First-principles data

GGA-PBE gives trigonal NbTa3C2N2 [No. 156] (-1% uniaxial strain along [0001]) a lattice constant a of 3.283 Å, a lattice constant c of 11.70 Å, a density of 10.46 g/cm³, a mean distance to the nearest neighbour of 2.040 Å, a shortest distance from Ta to its first shell of neighbours of 2.024 Å and a longest distance from Ta to its first shell of neighbours of 2.103 Å.
r²SCAN gives TiIr2PtSi4 [Pm] (-3% uniaxial strain along [010]) a lattice constant a of 5.811 Å, a lattice constant b of 3.573 Å, a lattice constant c of 6.116 Å, a density of 10.07 g/cm³, a mean distance to the nearest neighbour of 2.412 Å and a shortest distance from Ti to its first shell of neighbours of 2.582 Å.
GGA-PBE predicts that a sheet of Hf3Se5Te has a lattice constant a of 6.588 Å, a mean distance to the nearest neighbour of 2.705 Å, a height between the outermost atoms of 3.410 Å, a shortest distance from Se to its first shell of neighbours of 2.679 Å and a longest distance from Se to its first shell of neighbours of 2.686 Å.
PBE+U gives triclinic Ti2ZnCoO6 [No. 1] a lattice constant a of 5.105 Å, a lattice constant b of 5.120 Å and a lattice constant c of 5.531 Å.
GGA-PBEsol gives orthorhombic PbBa2As2 [No. 36] a lattice constant a of 4.471 Å, a lattice constant b of 20.64 Å, a lattice constant c of 7.213 Å, a density of 6.303 g/cm³ and a mean distance to the nearest neighbour of 2.991 Å.
LDA gives tetragonal SnTaCa2O6 [No. 123] (at 2.5 GPa) a lattice constant a of 5.613 Å, a lattice constant c of 3.957 Å, a density of 6.337 g/cm³ and a mean distance to the nearest neighbour of 2.143 Å.
r²SCAN gives tetragonal Sn2Hf4SiGeO16 [No. 115] (+0.8% uniaxial strain along [110]) a lattice constant a of 6.697 Å, a lattice constant c of 6.455 Å, a density of 7.504 g/cm³, a mean distance to the nearest neighbour of 1.858 Å, a shortest distance from Ge to its first shell of neighbours of 1.757 Å and a longest distance from Ge to its first shell of neighbours of 1.757 Å.
rev-vdW-DF2 predicts that Pb2Si3C3Sn2 [R3m] has a lattice constant a of 3.246 Å, a lattice constant c of 60.03 Å, a density of 7.020 g/cm³ and a mean distance to the nearest neighbour of 2.273 Å.